When an N atom (bonded to 1 Al at 1.86 Å and 3 Ta at 2.11 to 2.34 Å; bonded to the added Al; in the electrode's outer plane) at Al on Ta's site (0.3 Å outside the electrode's outer plane) in a stack of monoclinic HfO2(001) between TaN(001) electrodes is calculated with r²SCAN ΔSCF (remark: atoms' shifts narrowly missed their lab check; one small model of the interface; the stack has a lower, rebuilt form; includes a wider rearrangement of the stack), the core-level N 1s binding energy (from the Fermi level, calibrated to one measured line) is 396.64 eV and the core-level N 1s binding-energy shift (relative to the mean line inside the electrode without the defect) is -1.07 eV. We ran PBEsol ΔSCF on r²SCAN+rVV10 geometries on an N atom (in C4H12N2Zr; bonded to 2 C and Zr; accepting an H bond from O) of the adsorbed product of the step O-H* + O-Zr(NMe2)3* → (O)2Zr(NMe2)2* + HNMe2 (earlier: Zr(NMe2)4 binds at O-H and loses NMe2 as HNMe2) on (-111)-oriented monoclinic ZrO2 after surface hydroxylation (4.5 × 10¹⁴ OH/cm² in bridging sites) (at a coverage of 0.75/nm²) (remark: its lab check passed, but had no case like this; the product may have lower forms) and found that its core-level N 1s binding energy (from the vacuum level of the adsorbate-free surface, calibrated to one measured line) is 402.52 eV. When an N atom (in H5N2Si; bonded to H, N and Si) of the adsorbed product of the step O-SiH3* + N2H4 → O-SiH2(NHNH2)* + H2 (earlier: SiH3(NiPr2) binds at O-H and loses NiPr2 as HNiPr2) on α-cristobalite SiO2(101) with 4.9 single silanols per nm² (coverage 0.61 per nm²) is calculated with PBEsol ΔSCF on r²SCAN+rVV10 geometries (remark: its lab check passed, but had no case like this; the product may have lower forms), the core-level N 1s binding energy (from the vacuum level of the adsorbate-free surface, calibrated to one measured line) is 405.39 eV. When an N atom (in C8H24HfN4; bonded to 2 C and Hf; one of 3 alike) of reacted Hf(NMe2)4 (turned into C8H24ClHfN4 (with Cl from the slab, on Si)) on Cl-terminated Si0.5Ge0.5(100)-(2×1) (one Cl per dimer atom) (at a coverage of 0.82/nm²) is calculated with r²SCAN ΔSCF on r²SCAN+rVV10 geometries (remark: its lab check passed, but had no case like this; one random arrangement of the alloy; other products may be lower), the core-level N 1s binding energy (from the vacuum level of the adsorbate-free surface, calibrated to one measured line) is 402.75 eV. When an N atom (bonded to 2 Ti at 2.10 to 2.16 Å and 3 Zr at 2.16 to 2.26 Å; 2.4 Å from the defect's centre; 1.3 Å outside the electrode's outer plane that the polarization points towards) at a Ti vacancy (in the electrode's outer plane that the polarization points towards) in a stack of orthorhombic Hf0.5Zr0.5O2 slab between the (111) surfaces of two TiN electrodes is calculated with LAK ΔSCF on r²SCAN geometries (remark: atoms' shifts narrowly missed their lab check; one small model of the interface; atoms move off their sites; the stack's own moments are left out), the core-level N 1s binding energy (from the Fermi level, calibrated to one measured line) is 396.84 eV and the core-level N 1s binding-energy shift (relative to the mean line inside the electrode without the defect) is -0.15 eV. When a surface N atom (bonded to H and 3 Ti, and to Ti of the adsorbate; 0.1 Å above the adsorbate-free surface's top heavy atom; one of 2 alike) beside the adsorbed product of the step N-TiCl3* + H → N-TiCl2* + HCl (earlier: TiCl4 binds at N-H and loses Cl as HCl) on TiN(111), with a full layer of NH in the places of the next N (coverage 1.08 per nm²) is calculated with r²SCAN ΔSCF on r²SCAN+rVV10 geometries (remark: its lab check passed, but had no case like this; an idealized termination; the product may have lower forms), the core-level N 1s binding energy (from the Fermi level, calibrated to one measured line) is 397.16 eV, the core-level N 1s binding-energy shift (relative to the substrate's own line) is -0.06 eV, the initial-state part of the N 1s shift (relative to the substrate's own line) is -0.54 eV and the final-state (screening) part of the N 1s shift (relative to the substrate's own line) is 0.48 eV. When a surface N atom (bonded to 3 Si, and to Zr of the adsorbate; 0.3 Å below the adsorbate-free surface's top heavy atom) beside reacted ZrCl4 (split into Cl2Zr (on N and Si) and 2 × Cl (on Si)) on pristine (10-10) facet of β-phase Si3N4 (at a coverage of 0.76/nm²) is calculated with r²SCAN ΔSCF on r²SCAN+rVV10 geometries (remark: its lab check passed, but had no case like this; other products may be lower), the core-level N 1s binding energy (from the vacuum level of the adsorbate-free surface, calibrated to one measured line) is 404.42 eV, the core-level N 1s binding-energy shift (relative to the substrate's own line) is 0.91 eV, the initial-state part of the N 1s shift (relative to the substrate's own line) is 0.98 eV and the final-state (screening) part of the N 1s shift (relative to the substrate's own line) is -0.07 eV. We ran r²SCAN ΔSCF on r²SCAN+rVV10 geometries on a surface N atom (bonded to 3 Ga, and to C of the adsorbate; 0.1 Å above the adsorbate-free surface's top heavy atom) beside reacted Pt(MeCp)Me3 (split into C8H13Pt (on Ga and N) and CH3 (on Ga)) on clean GaN(10-10) (at a coverage of 1.01/nm²) (remark: its lab check passed, but had no case like this; other products may be lower) and found that its core-level N 1s binding energy (from the vacuum level of the adsorbate-free surface, calibrated to one measured line) is 403.03 eV, its core-level N 1s binding-energy shift (relative to the substrate's own line) is 1.24 eV, its initial-state part of the N 1s shift (relative to the substrate's own line) is 1.00 eV and its final-state (screening) part of the N 1s shift (relative to the substrate's own line) is 0.24 eV. We ran HSE06 ΔSCF on r²SCAN+rVV10 geometries on an N atom (bonded to C and W; accepting an H bond from O) of intact adsorbed W(NtBu)2(NMe2)2 on a-Al2O3 (7.2 OH/nm²) (at a coverage of 0.45/nm²) (remark: its lab check passed, but had no case like this; one small patch, and a learned potential made the glass; the surface is metastable, as it has a lower form; at best metastable, as a reacted form is lower) and found that its core-level N 1s binding energy (from the vacuum level of the adsorbate-free surface, calibrated to one measured line) is 402.37 eV. We ran RPBE ΔSCF on r²SCAN+rVV10 geometries on an N atom (bonded to 2 C and Al, and to Si of the surface; one of 2 alike) of intact adsorbed Al(NMe2)3 on CoSi2(111) (bare, Si-Co-Si termination) (at a coverage of 0.91/nm²) (remark: its lab check passed, but had no case like this) and found that its core-level N 1s binding energy (from the Fermi level, calibrated to one measured line) is 399.00 eV. We ran RPBE ΔSCF on r²SCAN+rVV10 geometries on an N atom (in N2; bonded to N) of reacted N2O (split into N2 (on Cu) and O (on Cu)) on Cu(100) (clean surface) (at a coverage of 0.99/nm²) (remark: other products may be lower) and found that its core-level N 1s binding energy (from the Fermi level, calibrated to one measured line) is 399.48 eV. We ran r²SCAN ΔSCF on r²SCAN+rVV10 geometries on an N atom (in C6H14N; bonded to 2 C, and to Ti of the surface) of the adsorbed product of the step SiH3(NiPr2) → SiH3* + NiPr2* on clean rutile TiO2(110) (at a coverage of 0.87/nm²) (remark: its lab check passed, but had no case like this; the product may have lower forms) and found that its core-level N 1s binding energy (from the vacuum level of the adsorbate-free surface, calibrated to one measured line) is 403.23 eV.